We ran PET-MAD-S 1.6 (machine-learned potential) on PbGe2 (P-6m2) and found that its bulk modulus is 49 GPa. When SrPbSc4O8 (Amm2) is calculated with MACE-MPA-0 (machine-learned potential), the bulk modulus is 129 GPa. When FeCoB₂ (Pmn2₁, No. 31) is calculated with PET-OMat-S (machine-learned potential), the bulk modulus is 276 GPa. When AgCuSn8 (C222) is calculated with PET-MAD-S 1.6 (machine-learned potential), the bulk modulus is 52 GPa. In the lab, CdS (P63mc) shows a bulk modulus of 59 GPa. When rock-salt CdS (Fm-3m) is calculated with DFT (PBEsol), the bulk modulus is 85 GPa. We ran MACE-MPA-0 (machine-learned potential) on Nb₆CN₂ (P3̄m1, No. 164) and found that its bulk modulus is 241 GPa. We ran Stillinger-Weber (force field) on Zn₂HgS₂Se (P3m1, No. 156) and found that its bulk modulus is 77 GPa. When In₂GeSiO₇ (Cm, No. 8) is calculated with DFT (PBE), the bulk modulus is 130 GPa. When VMo₃S₆Se₂ (Pm, No. 6) is calculated with GFN1-xTB (tight binding) (remark: doubtful: it relaxed to a cell whose proportions differ from the given one's by over 8%), the bulk modulus is 48 GPa. We ran MACE-MPA-0 (machine-learned potential) on NaFe2S4 (P2/m) and found that its bulk modulus is 41 GPa. When YSi₂TaO₈ (I4̄m2, No. 119) is calculated with DFT (PBEsol), the bulk modulus is 215 GPa. We ran DFT (PBE) on Ba₂AgInO₄ (P4/mmm, No. 123) and found that its bulk modulus is 77 GPa.